ScNiZn4 (P-6m2) by PBEsol → in-plane ρλ product 15.97 10⁻¹⁶ Ω m², ρλ product along [001] 10.52 10⁻¹⁶ Ω m², VRH Poisson's ratio 0.280, longitudinal sound speed in the polycrystalline material 5.273 km/s, vt (polycrystal) 2.916 km/s, elastic-constant Debye temperature TD 396.1 K